alpha-cristobalite SiO2 (101) surface carrying 4.9 × 10¹⁴ single silanols/cm², band of the bend of OH bonded to Hf and Si (mixed with the Si-O stretch of OH bonded to Si; bend of OH bonded to Si; 2 modes per cell) at the reacting site before the step Hf-O-H* + Hf(NMe2)4 → Hf-O-Hf(NMe2)3* + HNMe2 (earlier: HfCl4 binds at O-H and loses Cl as HCl, then H2O replaces the grafted group's Cl with OH, releasing HCl (three times)), 1.6 nm² supercell by r²SCAN+rVV10 (remark: not checked against measurements) => infrared intensity (per cell, field normal to the surface) 16 km/mol